{"formula": "La4As2TeS", "sg": "Imma", "xc": "PET-OMAD-S (machine-learned potential)", "incompressibility [GPa]": 70}
{"formula": "strontium tin fluoride SrSnF6", "sg": "Fm-3m", "case": "(0 0 1) surface, t_film = 8.7 Å", "xc": "r²SCAN", "ionization potential (IP) [eV]": 9.66}
{"formula": "intermetallic TiIrGa5", "sg": "P4/mmm", "case": "Si_Ga center (11-fold site), 20% Si-doped", "xc": "WC", "near-Fermi-level density of states (DOS, window half-width ≈ 0.4 eV) [states/eV per atom]": 0.476}
{"formula": "lanthanum nickel bismuth arsenide LaNi2BiAs", "sg": "P4/nmm", "case": "(1 0 0) surface, t_film = 4.4 Å", "xc": "PBEsol", "remark": "doubtful: the cells may differ in a second way, such as a distortion that only some of them made, so their differences needn't come from the stated change", "E_surf [J/m2]": 0.84}
{"formula": "(1 1 0) lithium chloride surface", "sg": "F-43m", "case": "t_film = 11.5 Å", "xc": "HSE06", "average distance from each atom to its closest neighbor [Å]": 2.317, "film thickness t from the outermost nuclear positions [Å]": 9.723, "smallest interatomic separation [Å]": 2.261}
{"formula": "half-Heusler HoNiBi", "xc": "HSE06", "near-Fermi-level density of states (DOS, window half-width ≈ 0.2 eV) [states/eV per atom]": 1.728, "spin polarization around the Fermi energy [%]": -82.84, "maximum atom-resolved spin moment [μ_B]": 3.500}
{"formula": "chalcopyrite zinc silicon arsenide", "case": "substitutional vanadium impurity at the silicon site, on 1 of 8 sublattice sites", "xc": "CAM-B3LYP", "computed energy of the lowest unoccupied state relative to the highest occupied state [eV]": 3.470, "M_tot per cell [μ_B]": 1, "maximum atom-resolved spin moment [μ_B]": 1.284}
{"formula": "intermetallic TiAu2Sn", "sg": "P4/mmm", "case": "neutral V_Ti center, relative to the pure elements, supercell of 32 atoms", "xc": "r2SCAN+D3(BJ)+SOC", "defect formation enthalpy ΔH_f [eV]": 1.28}
{"formula": "RbAlPH", "sg": "P63mc", "xc": "PBEsol", "volume [Å³ per atom]": 21.3}
{"formula": "palladium antimonide Pd3Sb2", "sg": "Ibam", "case": "neutral Pd_i center, 30-atom simulation cell, Pd-rich chemical potentials", "xc": "PBEsol", "defect formation enthalpy ΔH_f [eV]": 0.54}
{"formula": "CsKScInO4", "sg": "P-1", "xc": "r²SCAN", "CBM effective mass [m_e]": 0.37}
{"formula": "(0 1 0) Ga3Al2NP4 surface", "sg": "Cm", "case": "t_film = 7.5 Å", "xc": "HISS", "computed lowest direct band-gap energy E_dir [eV]": 2.710}